Simulation summary

Zr2Ni3RhSi4 in P-4m2
functional: r²SCAN
zirconium 4d density of states at the Fermi energy per eV per zirconium atom: 0.52
nickel 3d density of states at the Fermi energy per eV per nickel atom: 0.20
rhodium 4d density of states at the Fermi energy per eV per rhodium atom: 0.29
silicon 3p density of states at the Fermi energy per eV per silicon atom: 0.11

Li3PrP2 in #164
functional: r²SCAN
Pr 5d electron count per atom (filled states): 2.0
P 3p electron count per atom (filled states): 4.4
band center ε_3p − E_VBM of occupied P states: -2.07 eV

Na6HgO4 in #186
functional: r²SCAN
calculated energy band gap: 1.28 eV

Mn2Fe3 in P4/mmm
functional: r²SCAN
net magnetization: 0.47 T
spin polarization at EF: -38 %

La2MgGa3Al4 in #115
functional: r²SCAN
imaginary dielectric function ε2 (interband only) at 3 eV: 21
imaginary dielectric function ε2 (interband only) at 5 eV: 6.7

Y2IrSn4 in #38, 119Sn Mössbauer spectrum
functional: r²SCAN
site-averaged isomer shift δIS (CaSnO3 or SnO2 reference): 1.93 mm/s

Cs8Sb2Se in #71
functional: r2SCAN+rVV10
hole effective mass along [010]: 0.66 mₑ
hole effective mass along the a axis: 1.4 mₑ
mh* (∥ c): 3.9 mₑ

Pd3AuSb8 in #148
functional: r²SCAN
optical absorption per unit volume of a small spherical particle in water between 400 and 700 nm: 9.3 μm²/μm³
optical absorption per unit volume of a small spherical particle in water between 700 and 1350 nm: 2.8 μm²/μm³